First-principles data

Compound	Space group	System	Method	Remark	Result
Al3Pd2	P-3m1	unsupported (11-20) film with a thickness of 0.21 nm, made, 1 atom thick, at 300 K, current in the [1-100] direction	r2SCAN	not checked against measurements	ballistic Landauer conductance per unit width at μ − EF = -0.2 eV 2.50 G₀/nm; ballistic Landauer conductance per unit width at μ − EF = -0.1 eV 2.67 G₀/nm; ballistic Landauer conductance per unit width at μ − EF = +0.1 eV 2.98 G₀/nm; ballistic Landauer conductance per unit width at μ − EF = +0.2 eV 2.87 G₀/nm
bare, unpassivated (10-10) GaN	-	surface N atom (bonded to 3 Ga, and to Al of the adsorbate; level with the adsorbate-free surface's top heavy atom) beside reacted AlMe2(OiPr) (split into C4H10AlO (on Ga and N) and CH3 (on Ga)), θ = 1.01 nm⁻²	HSE06 ΔSCF on r2SCAN+rVV10 geometries	its lab check passed, but had no case like this; other products may be lower	N 1s BE (vs. E_vac of the adsorbate-free surface, one-point calibration to experiment) 401.52 eV; N 1s chemical shift referenced to the substrate's own N 1s line -0.27 eV
amorphous Ga-Zn-O with Ga:Zn = 1:5	-	Zn atom (bonded to 5 O at 2.01 to 2.11 Å), no defects, quench #3	r2SCAN with semicore states	such values missed their lab check; a learned potential made the glass	⁶⁷Zn C_Q 14.3 MHz
OH-terminated amorphous Ta2O5 (4.7 OH nm⁻²)	-	Ti atom (in C6H15O3Ti; bonded to 3 O, and to 3 O of the surface) of the adsorbed product of the step O-Ti(OiPr)3* + H2O → O-Ti(OH)(OiPr)2* + iPrOH (earlier: Ti(OiPr)4 binds at O-H and loses OiPr as iPrOH), θ = 0.79 nm⁻²	PBEsol ΔSCF on r2SCAN+rVV10 geometries	its lab check passed, but had no case like this; one small patch, and a learned potential made the glass; the surface is metastable, as it has a lower form; its calibration, in a metal, may not carry over; the product may have lower forms; less sure for a transition metal in a compound	Ti 2p3/2 BE (vs. E_vac of the adsorbate-free surface, one-point calibration to experiment) 461.83 eV
crystalline BAs (F-43m) containing 3.12 Si_As impurities per hundred As sites (1.1×10²¹ cm⁻³)	-	neutral dopants on a regular lattice, r2SCAN cell of the dopant-free crystal, SOC off	TASK on r2SCAN geometries	not checked against measurements	Fermi level depth below the valence band maximum (undoped host, rigid-band approximation, same hole concentration) 0.440 eV; rigid-band density of states at the Fermi level of the undoped host at the same hole concentration 4.2e+21 per eV per cm³
dissociation of adsorbed (CH3)2NNH2 into adsorbed CH3N(CH2)NH2 and H on Ir(111) at an EtCp precoverage of 1.9 nm⁻²	-	slab area 1.61 × 10⁻¹⁴ cm² per cell	rev-vdW-DF2	this method missed its lab check on clean surfaces' barriers	activation energy from the adsorbed reactant 0.71 eV
initially bare Al(111), then modified (added Br: 10.9 per nm²)	-	recoil ejection of AlBr2 from the surface, kick along the outward normal to the group AlBr2 as a whole, which has 2 Al-Br bonds to the surface and whose Al lies 2.06 Å below the highest atom, 0.83 nm² cell at 0 K	r2SCAN molecular dynamics	not checked against measurements; may be off, as the trajectory didn't conserve energy well	estimated outward kinetic energy of the ejected AlBr3 after a recoil of 1.834 eV 0.07 eV
CuInP2S6-type monolayer of AgBiP2Se6 in its polar form	-	polar form with dipole up, applied vertical field D/ε0, positive upward, atoms fixed	PBEsol	not checked against measurements	electronic polarizability per area α⊥/ε_0 (from the slope of the potential step versus applied field) 5.60 Å
freestanding ZnO thin film with (100) surfaces and 8 cation layers derived from the Fm-3m rocksalt structure	-	cell: 2×2, cell area: 36 Å², H2O uptake: 2 per face per cell	PBEsol on r2SCAN+rVV10 geometries	the same calculation in r2SCAN+rVV10 missed its lab check	surface formation energy (mean of both faces, relative to the crystal and free H2O at 0 K) 0.12 J/m2; adsorption energy per H2O relative to the bare film (negative if favorable) -0.693 eV
freestanding (001)-oriented ZrO2 thin film 6 cation layers thick, cut from the ferroelectric orthorhombic Pca2_1 phase	-	polarization along the c axis, (1×2) surface cell, 1 O²⁻ added to the positive side and 1 removed from the negative side per 53 Å²	one-shot HSE06 on r2SCAN+rVV10 orbitals and geometries	not checked against measurements; it may have no barrier to the lower form; only metastable; the k-mesh can miss a band edge	calculated energy gap (counting any surface states) 5.04 eV
Hf	P63/mmc	dissolved Bi	RPBE on r2SCAN geometries	the same calculation in r2SCAN missed its lab check on differences between solutes	Q_vac (equilibrium, from the most stable site) 2.73 eV
interstitial hydrogen in amorphous indium gallium tin oxide (In:Ga:Sn = 1:1:1)	-	averaged over sites, EF = CBM, ½H2 reference	DD-PBE0	a learned potential made the glass; not checked against measurements; some of its traps are shallow in r2SCAN, and may ionise in a larger cell	formation energy in charge state -1 -0.13 eV
antipolar orthorhombic (Pbca) Hf0.5Zr0.5O2 with Zn on 3.12% of the cation sites and compensating vacancies on 1.56% of the O sites	-	clamped to the polar phase's (001) plane at 0% biaxial strain, in its own lowest orientation, one quasi-random Zr16Hf15ZnO63 cell	HSE06 on r2SCAN+rVV10 geometries	not checked against measurements	energy of the highest filled state with respect to the polar Pca2_1 film's, with the anions as the alignment reference -0.10 eV; CBO with respect to the polar Pca21 film, aligned at the anions 0.05 eV
BP (F-43m) with Ge on 3.12% of the B sites (1.3×10²¹ cm⁻³)	-	periodic array of neutral dopants, at the undoped r2SCAN lattice, no spin-orbit coupling	LAK on r2SCAN geometries	not checked against measurements	electron–dopant scattering potential (rms matrix element × cell volume) for states 0.69 Å⁻¹ apart and 0.04 eV from the band edge 11 eV Å³
additional He atom in a-MoN	-	in one cell, at the highest saddle of the easiest endless path, with nearby atoms Mo 1.89, N 1.92, N 2.14, N 2.16, Mo 2.19, Mo 2.30, Mo 2.32 Å away	r2SCAN	a learned potential made the glass	q_Bader(He) -0.10 e; He partial volume (approx.) 4.5 Å3; largest displacement of any host atom (here N) 0.34 Å
amorphous SnO2	-	reaction Sn-O + CH3OH → Sn-OCH3 + H-O of one molecule with one Sn-O bond, at one 2.28 Å bond picked as typical, with the attacked Sn bonded to 6 O, and the leaving O to 3 Sn at angles of 100° and 136° to the bond	r2SCAN+rVV10	this method missed its lab check on reaction energies; a learned potential made the glass; other bonds change too; the search is unsure in glasses with a metal; the molecule falls apart with no barrier	ΔEr with respect to the isolated gas molecule and the empty glass host (exothermic if < 0) 3.36 eV
amorphous In-Ga-Zn-O (In:Ga:Zn = 5:1:6)	-	In atom (bonded to 5 O; to 6 O without the defect; 2.33 Å from the defect) at an O vacancy (charge +2; the missing O was bonded to 3 In; nearest metals In at 2.1 Å, In at 2.3 Å, In at 2.4 Å, In at 3.0 Å and In at 3.2 Å)	r2SCAN	such values missed their lab check, which had only other elements; a learned potential made the glass	indium-115 quadrupolar coupling C_Q -242 MHz; asymmetry parameter η of the electric field gradient tensor 0.40
diamond cubic Si	Fd-3m	Pt on Si's site next to S on Si's site, charge +1, spin 1/2, about C1 symmetry, nucleus: Si with 3 Si at 2.34 to 2.37 Å and 1 Pt at 2.35 Å, 2.35 Å from the atom with the most spin	HSE06	-	Voronoi spin population of the atom 0.196 electrons; Ns↑ − Ns↓ in the atom's PAW sphere 0.014 electrons; p contribution to the site's PAW-sphere spin magnetisation 0.069 electrons; d-projected spin magnetization within the atom's PAW sphere 0.001 electrons
reaction Ru(C6H6)(chd)* + O* → Ru(cyclo[CCHCHCHCHCH])(chd)* + OH* on Ru(0001) precovered with 7.5 O per nm²	-	1.59 nm² cell, chd: 1,3-cyclohexadiene	harmonic transition-state theory on r2SCAN+rVV10//rev-vdW-DF2	the same calculation in rev-vdW-DF2 missed its lab check on clean surfaces' barriers; a lower path, on which other bonds change too, may exist; may be too fast, as any rise to the separated fragments isn't counted	log10 k_fwd (s⁻¹ per site, unit coverages) at 200 °C -4.3; log10 k_fwd (s⁻¹ per site, unit coverages) at 300 °C -1.3; log10 k_fwd (s⁻¹ per site, unit coverages) at 400 °C 0.9
amorphous In-Ga-O with In:Ga = 1:2	-	O atom (neighbours Ga at 1.89 Å (which has 5 O), Ga at 1.91 Å (5 O), In at 2.11 Å (5 O)), undefected host, quenched structure no. 5, broadening width 1 eV, energies corrected to reproduce the experimental peak in ZnO	LAK with a full core hole on r2SCAN geometries	such values missed their lab check; a learned potential made the glass	O K-edge XANES onset energy at σ = 0.25 Mb 532.01 eV; center of gravity of the O K-edge absorption from 528 to 548 eV 538.78 eV; position of the 1st of 2 absorption peaks at the O K edge 534.4 eV; energy of the 2nd of 2 maxima in the oxygen K-edge X-ray absorption spectrum 538.6 eV
wurtzite Al0.75Sc0.25N with C on 2.08% of the anion sites and O on 2.08% of the anion sites	-	stress-free, one quasi-random Al36Sc12CN46O cell, uniform polarization reversal through the layered hexagonal structure	HSE06 on r2SCAN+rVV10 geometries	-	calculated energy gap (at the transition state) 2.84 eV
SiTi	Pnma	Mo impurity, rich limits from the elemental reference phases or the onset of spontaneous vacancy formation, neglecting secondary compound phases	PBEsol on r2SCAN geometries	the same calculation in r2SCAN missed its lab check	activation energy for Ti-vacancy-mediated diffusion at equilibrium under Ti-rich conditions, referenced to the most stable site 7.11 eV; equilibrium activation energy for diffusion by the Ti vacancy mechanism, relative to its most stable site (Si-rich limit) 5.40 eV
the reactant complex of the gas-phase ligand exchange SiHCl2CH3 + Al(CH3)3 → SiCl2(CH3)2 + AlH(CH3)2	-	singlet	r2SCAN-D4//ωB97X-D3(BJ)	not checked against measurements	enthalpy change from the free reactants at 298 K -26.1 kJ/mol
unsupported (001) slab of rutile GeO2 (space group P42/mnm) containing 10 cation layers	-	cell: 2×2, cell area: 78 Å², H2O uptake: 4 per face per cell	one-shot HSE06 on r2SCAN+rVV10 orbitals and geometries	not checked against measurements; sensitive to the arrangement of H	change in ionization potential relative to the bare film (from the bulk VBM, averaged over both surfaces) -0.74 eV